Computed values

With PBE0-D3(BJ)//ωB97X-D3(BJ), we obtain for gaseous OsCl3 (name: osmium trichloride) (remark: not checked against measurements) a vertical ionisation energy (VIE) of 9.20 eV, an adiabatic ionisation potential (AIP) of 8.74 eV, an EA (vertical) of 2.55 eV and an adiabatic electron affinity (AEA) of 2.86 eV.
With ωB97M-V//ωB97X-D3(BJ), we obtain for gaseous GaCl2(AsH3) (name: (arsine)dichlorogallium) (remark: not checked against measurements) a vertical ionisation energy (VIE) of 8.04 eV, an adiabatic ionisation potential (AIP) of 6.77 eV, an EA (vertical) of 1.81 eV, an adiabatic electron affinity (AEA) of 2.96 eV and a vertical electron detachment energy of the anion of 3.74 eV.
With ωB97M-V//ωB97X-D3(BJ), we obtain for gaseous MnI2 (name: manganese diiodide) (remark: not checked against measurements; includes a large, rough spin-orbit shift; spin-contaminated) a vertical ionisation energy (VIE) of 9.46 eV.
With B2GP-PLYP-D3(BJ)//ωB97X-D3(BJ), we obtain for gaseous PMe2(NHMe) (name: dimethyl(methylamino)phosphine) (remark: not checked against measurements) a vertical ionisation energy (VIE) of 8.45 eV and an adiabatic ionisation potential (AIP) of 7.22 eV.
With PBE0-D3(BJ)//ωB97X-D3(BJ), we obtain for gaseous Mg(OH) (name: hydroxomagnesium) (remark: not checked against measurements) a vertical ionisation energy (VIE) of 7.62 eV, an adiabatic ionisation potential (AIP) of 7.54 eV, an EA (vertical) of 1.02 eV, an adiabatic electron affinity (AEA) of 1.11 eV and a vertical electron detachment energy of the anion of 1.15 eV.
With PBE0-D3(BJ)//ωB97X-D3(BJ), we obtain for gaseous InMe(nPr) (name: methyl(propyl)indium) (remark: not checked against measurements) a vertical ionisation energy (VIE) of 6.61 eV, an adiabatic ionisation potential (AIP) of 5.63 eV, an EA (vertical) of 0.71 eV, an adiabatic electron affinity (AEA) of 1.15 eV and a vertical electron detachment energy of the anion of 1.37 eV.
Calculations on gaseous SnH2(NCMe) (name: (acetonitrile)dihydridotin) with CCSD(T)//ωB97X-D3(BJ) (remark: not checked against measurements) yield a vertical ionisation energy (VIE) of 7.60 eV, an adiabatic ionisation potential (AIP) of 7.11 eV, an adiabatic electron affinity EA_ad (anion fragments into a weakly bound complex) of 1.06 eV and an anion vertical detachment energy (anion consists of loosely bound fragments) of 1.60 eV.
Calculations on gaseous YCl3(SMe2) (name: trichloro(dimethyl sulfide)yttrium) with B2GP-PLYP-D3(BJ)//ωB97X-D3(BJ) (remark: not checked against measurements) yield a vertical ionisation energy (VIE) of 10.68 eV, an adiabatic ionisation potential (AIP) of 9.35 eV and an adiabatic electron affinity EA_ad (anion fragments into a weakly bound complex) of 1.32 eV.
Calculations on gaseous As(NMe2) (name: (dimethylamido)arsenic) with PBE0-D3(BJ)//ωB97X-D3(BJ) (remark: not checked against measurements; a ground state's spin is unsure) yield a vertical ionisation energy (VIE) of 7.07 eV, an adiabatic ionisation potential (AIP) of 6.89 eV, an EA (vertical) of 0.70 eV and an adiabatic electron affinity (AEA) of 0.79 eV.
Calculations on gaseous SiH3(nPr) (name: propylsilane) with B2GP-PLYP-D3(BJ)//ωB97X-D3(BJ) (remark: not checked against measurements) yield a vertical ionisation energy (VIE) of 10.64 eV and an adiabatic ionisation potential (AIP) of 9.61 eV.
With PBE0-D3(BJ)//ωB97X-D3(BJ), we obtain for gaseous WF5(SH) (name: pentafluoro(sulfanyl)tungsten) (remark: not checked against measurements) a vertical ionisation energy (VIE) of 10.96 eV, an adiabatic ionisation potential (AIP) of 9.95 eV, an EA (vertical) of 2.76 eV, an adiabatic electron affinity (AEA) of 3.18 eV and a vertical electron detachment energy of the anion of 3.67 eV.
Calculations on gaseous GeCp2 (name: bis(cyclopentadienyl)germanium) with B2GP-PLYP-D3(BJ)//ωB97X-D3(BJ) (remark: not checked against measurements) yield a vertical ionisation energy (VIE) of 7.85 eV, an adiabatic ionization energy (AIE) with the cation as a loose complex of fragments of 7.31 eV, an adiabatic electron affinity (AEA) for forming the rearranged anion of 0.19 eV and a vertical detachment energy of the isomerized anion of 1.25 eV.
With r2SCAN-D4//ωB97X-D3(BJ), we obtain for gaseous Sn(NH2) (name: amidotin) (remark: not checked against measurements) a vertical ionisation energy (VIE) of 6.72 eV, an adiabatic ionisation potential (AIP) of 6.70 eV, an EA (vertical) of 0.49 eV, an adiabatic electron affinity (AEA) of 0.68 eV and a vertical electron detachment energy of the anion of 0.87 eV.
With ωB97M-V//ωB97X-D3(BJ), we obtain for gaseous InH2(NEt2) (name: (diethylamido)dihydridoindium) (remark: not checked against measurements) a vertical ionisation energy (VIE) of 7.73 eV, an adiabatic ionisation potential (AIP) of 7.12 eV, an adiabatic electron affinity (AEA) of 0.45 eV and a vertical electron detachment energy of the anion of 1.22 eV.
Calculations on gaseous CFBr3 (name: tribromofluoromethane) with CCSD(T)//ωB97X-D3(BJ) yield a vertical ionisation energy (VIE) of 10.60 eV.
Calculations on gaseous ScHEt2 (name: diethylhydridoscandium) with ωB97M-V//ωB97X-D3(BJ) (remark: not checked against measurements) yield a vertical ionisation energy (VIE) of 8.43 eV, an adiabatic ionisation potential (AIP) of 7.59 eV, an adiabatic electron affinity (AEA) for forming the rearranged anion of 0.35 eV and a vertical detachment energy of the isomerized anion of 0.71 eV.
With r2SCAN-D4//ωB97X-D3(BJ), we obtain for gaseous SiMe (name: methylsilicon) (remark: not checked against measurements) a vertical ionisation energy (VIE) of 7.27 eV, an adiabatic ionisation potential (AIP) of 7.17 eV, an EA (vertical) of 0.92 eV and a vertical electron detachment energy of the anion of 1.06 eV.
With r2SCAN-D4//ωB97X-D3(BJ), we obtain for gaseous V(NMe2)4 (name: tetrakis(dimethylamido)vanadium) (remark: not checked against measurements) a vertical ionisation energy (VIE) of 6.25 eV, an adiabatic ionisation potential (AIP) of 5.51 eV, an adiabatic electron affinity (AEA) of 0.25 eV and a vertical electron detachment energy of the anion of 0.63 eV.
Calculations on gaseous MoCpH(CO)3 (name: tricarbonyl(cyclopentadienyl)hydridomolybdenum) with r2SCAN-D4//ωB97X-D3(BJ) (remark: not checked against measurements) yield a vertical ionisation energy (VIE) of 8.06 eV, an adiabatic ionisation potential (AIP) of 7.78 eV, an adiabatic electron affinity (AEA) for forming the rearranged anion of 0.64 eV and a vertical detachment energy of the isomerized anion of 1.81 eV.
With ωB97M-V//ωB97X-D3(BJ), we obtain for gaseous Ag(NH3) (name: amminesilver) (remark: not checked against measurements) a vertical ionisation energy (VIE) of 5.80 eV, an adiabatic ionisation potential (AIP) of 5.66 eV, an EA (vertical) of 0.41 eV, an adiabatic electron affinity EA_ad (anion fragments into a weakly bound complex) of 1.07 eV and an anion vertical detachment energy (anion consists of loosely bound fragments) of 1.31 eV.
With ωB97M-V//ωB97X-D3(BJ), we obtain for gaseous AlMe(NMe3) (name: methyl(trimethylamine)aluminium) (remark: not checked against measurements) a vertical ionisation energy (VIE) of 6.35 eV and an adiabatic ionisation potential (AIP) of 6.02 eV.
With B2GP-PLYP-D3(BJ)//ωB97X-D3(BJ), we obtain for gaseous InFI (name: fluoroiodoindium) (remark: not checked against measurements) a vertical ionisation energy (VIE) of 8.81 eV, an adiabatic ionisation potential (AIP) of 8.02 eV and an adiabatic electron affinity (AEA) of 3.24 eV.
With B2GP-PLYP-D3(BJ)//ωB97X-D3(BJ), we obtain for gaseous ReO2(NMe2) (name: (dimethylamido)dioxorhenium) (remark: not checked against measurements; spin-contaminated) a vertical ionisation energy (VIE) of 8.46 eV.
With r2SCAN-D4//ωB97X-D3(BJ), we obtain for gaseous TiCl4(OH2) (name: aquatetrachlorotitanium) (remark: not checked against measurements) a vertical ionisation energy (VIE) of 10.47 eV, an adiabatic ionisation potential (AIP) of 9.87 eV, an EA (vertical) of 1.82 eV, an adiabatic electron affinity (AEA) of 2.44 eV and a vertical electron detachment energy of the anion of 2.83 eV.